Computed values

PET-OMAD-S (machine-learned potential) gives PtCoOSe (R3m, rhombohedral) (-2.4% biaxial strain parallel to (10-10)) an energy difference ΔE with respect to the unstrained lattice of 16.52 meV/atom and an average of the two in-plane principal stresses (tension taken as positive) of -8.193 GPa.